Simulation summary

| Compound | Space group | System | lab value | Method | Remark | low-frequency dielectric constant |
|---|---|---|---|---|---|---|
| silver hydrogen difluoride (AgHF2) | R-3m, no. 166 | in the unit cell of NaHF2 | - | DFT (PBEsol) | doubtful | 5.2 |
| MgBe2P2 | P-3m1, no. 164 | - | - | r2SCAN meta-GGA | - | 16.4 |
| ceric oxide (CeO2) | P4_2/mnm, no. 136 | - | CeO2 (cubic, Fm-3m): static permittivity 26 | DFT-LDA | - | 23.8 |
| InBN2 | P3m1, no. 156 | - | - | DFT-LDA | doubtful | 21.6 |
| BaCl2 | Pnma | -1.5% biaxial strain in the (100) plane | unstrained BaCl2 (Pnma): static permittivity 11.4 (293 K, anhydrous) | DFT (PBEsol) | - | 10.1 |
| Al3PAs2 | Imm2 | +2% uniaxial strain along [100], other dimensions held | - | DFT (PBE) | - | 11.4 |
| CuAu-ordered InGaP2 | P-4m2 | -1% biaxial strain in the (001) plane | - | DFT (PBE) | doubtful | 14.3 |
| GaAlP2 | P-4m2, no. 115 | uniaxially strained by +1.6% along [100] | - | DFT (PBE) | - | 11.8 |